First-principles data

Cu(iPr-amd) adsorbed on Al/Cu-terminated η2-CuAl(001) (axes b < c < a), iPr-amd: N,N'-diisopropylacetamidinate / detailed balance with unit sticking on r²SCAN+rVV10//rev-vdW-DF2 (remark: the same calculation in rev-vdW-DF2 missed its lab check on binding energies) / desorption rate constant at 200 °C, log10(k/s⁻¹) -29.7 / desorption rate constant at 300 °C, log10(k/s⁻¹) -21.1 / desorption rate constant at 400 °C, log10(k/s⁻¹) -15.1
Hdmap adsorbed on Al-terminated NiAl(100), Hdmap: 1-dimethylamino-2-propanol / detailed balance with unit sticking on rev-vdW-DF2 (remark: this method missed its lab check on binding energies) / desorption rate constant at 200 °C, log10(k/s⁻¹) 2.2 / desorption rate constant at 300 °C, log10(k/s⁻¹) 5.0 / desorption rate constant at 400 °C, log10(k/s⁻¹) 7.0
Hdmap adsorbed on Al-terminated Ni2Al3(10-11), Hdmap: 1-dimethylamino-2-propanol / detailed balance with unit sticking on optB88-vdW//rev-vdW-DF2 (remark: the same calculation in rev-vdW-DF2 missed its lab check on binding energies) / desorption rate constant at 200 °C, log10(k/s⁻¹) 4.2 / desorption rate constant at 300 °C, log10(k/s⁻¹) 6.7 / desorption rate constant at 400 °C, log10(k/s⁻¹) 8.4
Al(CH3)2Cl on aluminum-terminated D0₂₃-structured ZrAl3(110) / detailed balance with unit sticking on rev-vdW-DF2 (remark: this method missed its lab check on binding energies; some starts fell apart, so it may be short-lived) / desorption rate constant at 200 °C, log10(k/s⁻¹) 2.9 / desorption rate constant at 300 °C, log10(k/s⁻¹) 5.5 / desorption rate constant at 400 °C, log10(k/s⁻¹) 7.3
BH2Cl adsorbed on the Rh (100) facet / detailed balance with unit sticking on RPBE//rev-vdW-DF2 (remark: the same calculation in rev-vdW-DF2 missed its lab check on binding energies; some starts fell apart, so it may be short-lived) / desorption rate constant at 200 °C, log10(k/s⁻¹) 3.3 / desorption rate constant at 300 °C, log10(k/s⁻¹) 5.6 / desorption rate constant at 400 °C, log10(k/s⁻¹) 7.2
NO adsorbed on θ-CuAl2(101) (Al/Cu-terminated) / detailed balance with unit sticking on optB88-vdW//rev-vdW-DF2 (remark: the same calculation in rev-vdW-DF2 missed its lab check on binding energies) / desorption rate constant at 200 °C, log10(k/s⁻¹) -17.0 / desorption rate constant at 300 °C, log10(k/s⁻¹) -11.1 / desorption rate constant at 400 °C, log10(k/s⁻¹) -6.9
CH3CH(CH3)NCHCH3(ads) on CoSi2(110) with Co/Si termination / detailed balance with unit sticking on rev-vdW-DF2 (remark: this method missed its lab check on binding energies) / desorption rate constant at 200 °C, log10(k/s⁻¹) 1.5 / desorption rate constant at 300 °C, log10(k/s⁻¹) 4.4 / desorption rate constant at 400 °C, log10(k/s⁻¹) 6.5
O2 adsorbate on a Si/Ti-terminated (131) slab of C54-type TiSi2 (bulk axes a < b < c) / detailed balance with unit sticking on optB88-vdW//rev-vdW-DF2 (remark: the same calculation in rev-vdW-DF2 missed its lab check on binding energies; some starts fell apart, so it may be short-lived) / desorption rate constant at 200 °C, log10(k/s⁻¹) -17.8 / desorption rate constant at 300 °C, log10(k/s⁻¹) -11.9 / desorption rate constant at 400 °C, log10(k/s⁻¹) -7.7